tetragonal Hf₂Ti₂CrN₅ in No. 107 was studied in r²SCAN, where its density of states within about 0.2 eV of the Fermi energy equals 0.467 states/eV per atom, its spin polarisation near the Fermi level equals -3.71 % and its largest single-site spin moment (m_max) equals 0.393 μ_B.
Within SCAN, trigonal MoReSSe₃ in No. 156 (under 1 GPa pressure) is found to have a density of states within about 0.2 eV of the Fermi energy of 0.509 states/eV per atom.
Within DFT-LDA, CdI2-type FeBr2 in P-3m1 is found to have a density of states within about 0.2 eV of the Fermi energy of 1.008 states/eV per atom, a Fermi-surface average of vF of 1.107 10⁵ m/s, a spin polarisation near the Fermi level of -100 % and a largest single-site spin moment (m_max) of 3.338 μ_B. Experiment gives it an ordered moment of 4.2 μB (for Fe, 4.2 K).
Within GGA-PBE, cubic Pd₂Si in No. 225 (+1% biaxial strain parallel to (001)) is found to have a density of states within about 0.2 eV of the Fermi energy of 0.507 states/eV per atom, a Fermi-surface average of vF of 6.296 10⁵ m/s, a strain energy per atom of -1.694 meV/atom and an avg. in-plane stress (+ = tension) of 0.021 GPa.